| Crystal | Space group | Case | Method | Cleavage energy [J/m2] |
|---|---|---|---|---|
| SnSeS | P1, #1 | two-dimensional structure, 1 ML | PBE+D3(BJ) | 0.34 |
| In$_{2}$AsBi | P4mm, #99 | two-dimensional structure, 2-layer stack | rev-vdW-DF2 | 0.67 |
| BiScSb$_{2}$Se$_{3}$Te$_{3}$ | Pm, #6 | two-dimensional structure, 2-layer stack | PET-MAD-S 1.6+D3(BJ) (machine-learned potential) | 0.34 |
| ordered Hf$_{0.25}$Zr$_{0.75}$S$_{2}$ | P$\bar{3}$m1, #164 | two-dimensional structure, 1 ML | PET-OMat-S+D3(BJ) (machine-learned potential) | 0.41 |